First-principles data

According to SevenNet-l3i5 (machine-learned potential), BiAs3Se3O4 (Amm2) (remark: doubtful: the cell and its end members may not have kept one structure) has an E_mix (ref. Bi₄Se₃O₄ and As₄Se₃O₄, both Amm2) of 28.42 meV/atom.
At the r²SCAN level, Bi₃AsSe₃O₄ (Amm2) (remark: doubtful: the cell and its end members may not have kept one structure) shows an E_mix (ref. Bi₄Se₃O₄ and As₄Se₃O₄, both Amm2) of -20.77 meV/atom.
At the SevenNet-l3i5 (machine-learned potential) level, Bi₂As₂Se₃O₄ (Amm2) (remark: doubtful: the cell and its end members may not have kept one structure) shows an E_mix (ref. Bi₄Se₃O₄ and As₄Se₃O₄, both Amm2) of 24.95 meV/atom.